Calculated properties

When AlMe3 adsorbed on α-cristobalite SiO2(101) with 2.4 OSiMe3 and 2.4 OH per nm² (coverage 0.61 × 10¹⁴ cm⁻², molecular state) is calculated with r2SCAN+rVV10 (remark: not checked against measurements; distant slab atoms move, so it may depend on the cell's size; one of several forms of this termination; counts from the monomer, though the vapour can be largely dimers), the adsorption energy, defined as E(adsorbate/surface) − E(surface) − E(free adsorbate) is -0.98 eV.
We ran r2SCAN+rVV10 on Ru(EtCp)2 adsorbed on fluorinated α-Al2O3(0001), with 15.3 bridging F per nm² (coverage 0.73 × 10¹⁴ cm⁻², molecular state) (remark: not checked against measurements) and found that its adsorption energy, defined as E(adsorbate/surface) − E(surface) − E(free adsorbate) is -0.62 eV.
We ran RPBE-D3//r2SCAN+rVV10 on NH3 adsorbed on Si(111), with one H on each top Si atom (coverage 0.87 per nm², intact) (remark: not checked against measurements) and found that its adsorption energy, defined as E(adsorbate/surface) − E(surface) − E(free adsorbate) is -0.10 eV.
When EtOH adsorbed on hydroxylated monoclinic HfO2(-111), with 2.3 terminal OH, 2.3 bridging OH and 2.3 H2O per nm² (coverage 0.76 per nm², intact) is calculated with ωB97M-V//r2SCAN+rVV10 (remark: not checked against measurements), the adsorption energy, defined as E(adsorbate/surface) − E(surface) − E(free adsorbate) is -1.25 eV.